Calculated properties

crystal & symmetry & method & theoretical fundamental gap including spin–orbit effects [eV] \\
\hline
Sr2Pt4AuIn3 & No. 115 & DFT-r2SCAN & 0.00 \\
TiWIr6 & No. 123 & DFT-r2SCAN & 0.00 \\
Hf2PN & No. 194 & DFT-r2SCAN & 0.00 \\
Ti4PdAu & No. 123 & DFT-r2SCAN & 0.00 \\
Y3HfZn4 & No. 123 & DFT-r2SCAN & 0.00 \\
VWN & P4/nmm & DFT-r2SCAN & 0.00 \\
Sc6Pt2S & No. 14 & DFT-r2SCAN & 0.00 \\
Rb2Ta3S6 & Cmc21 & DFT-HSE06 & 0.00 \\
Ba2Pd3AuSn4 & No. 115 & DFT-r2SCAN & 0.00 \\
L12 TaRh3 & - & DFT-r2SCAN & 0.00 \\
HfV2H4 & No. 88 & DFT-r2SCAN & 0.00 \\
Ba4AgAuO & No. 63 & DFT-r2SCAN & 0.00 \\
CsCmO3 & No. 221 & DFT-r2SCAN & 0.00 \\
Sr5Pb4 & No. 62 & DFT-r2SCAN & 0.00 \\
Rh8InSb2 & No. 71 & DFT-r2SCAN & 0.00 \\
Sc2WRh9 & P4/mmm & DFT-r2SCAN & 0.00 \\
Mg2AuGe & No. 123 & DFT-r2SCAN & 0.00 \\
La2Ir4AlGe3 & No. 115 & DFT-r2SCAN & 0.00 \\
Ag3BiO4 & No. 218 & DFT-HSE06 & 0.00 \\
HfCo4Sn & F-43m & DFT-r2SCAN & 0.00 \\
TlMn2OsO8 & No. 65 & r2SCAN+U & 0.00 \\
NiCu12Au3 & No. 123 & DFT-r2SCAN & 0.00 \\
Hf2Ni3Zn2 & R-3m & DFT-r2SCAN & 0.00 \\
MnNiPtAl & No. 119 & DFT-r2SCAN & 0.00 \\